- monoclinic FrHgF4 [No. 15]: DFT-r2SCAN distance to the next valence band of its spin 0.00 eV
- cubic Ba2GdAmO6 [No. 225]: DFT-r2SCAN distance to the next valence band of its spin 0.07 eV
- monoclinic Cr2TiS4 [No. 8]: DFT-r2SCAN distance to the next valence band of its spin 0.28 eV
- orthorhombic CsCoNpSe3 [No. 63]: r2SCAN+rVV10 distance to the next valence band of its spin 0.00 eV
- monoclinic Fe2PdI8 [No. 12]: r2SCAN+U+rVV10 distance to the next valence band of its spin 0.00 eV
- orthorhombic PbZnNiO4 [No. 74]: r2SCAN+U distance to the next valence band of its spin 0.21 eV
- Tl3Mg2VF9 [P-3m1]: r2SCAN+U distance to the next valence band of its spin 0.00 eV, distance to the valence top of the other spin 2.56 eV
- monoclinic Ag3F8 [No. 14]: DFT-r2SCAN distance to the next valence band of its spin 0.00 eV
- orthorhombic Fr2VS2 [No. 72]: r2SCAN+rVV10 distance to the next valence band of its spin 0.00 eV
- ZnMnSe2 [R3m]: DFT-r2SCAN distance to the next valence band of its spin 0.19 eV
- trigonal TlCaMnCl6 [No. 147]: r2SCAN+U+rVV10 distance to the next valence band of its spin 0.11 eV
- monoclinic PbCu2F6 [No. 12]: DFT-r2SCAN distance to the next valence band of its spin 0.00 eV
- CsTl2PuI6 [P1]: r2SCAN+rVV10 distance to the next valence band of its spin 0.10 eV, distance to the valence top of the other spin 0.00 eV
- triclinic BaCrP2O7 [No. 2]: r2SCAN+U distance to the next valence band of its spin 0.00 eV
- triclinic MgCrV(PO4)2(OH)2 [No. 2]: r2SCAN+U distance to the next valence band of its spin 0.17 eV
- cubic NaSrCmWO6 [No. 216]: DFT-r2SCAN distance to the next valence band of its spin 0.00 eV
- RbCaMnBr5 [C2/c]: r2SCAN+U+rVV10 distance to the next valence band of its spin 0.01 eV
- monoclinic Cs2NpB2O7 [No. 15]: DFT-r2SCAN distance to the next valence band of its spin 0.00 eV, distance to the valence top of the other spin 0.66 eV
- hilgardite-type Eu2B5O9Cl: DFT-r2SCAN distance to the next valence band of its spin 0.00 eV
- orthorhombic USeI [No. 59]: r2SCAN+rVV10 distance to the next valence band of its spin 0.00 eV
- LiTl2CrCl6 [P-3m1]: r2SCAN+U+rVV10 distance to the next valence band of its spin 0.01 eV
- monoclinic EuReN3 [No. 15]: DFT-r2SCAN distance to the next valence band of its spin 0.00 eV
- alpha-iron orthosilicate: r2SCAN+U distance to the next valence band of its spin 0.00 eV
- monoclinic CaCm2Te4 [No. 10]: r2SCAN+rVV10 distance to the next valence band of its spin 0.00 eV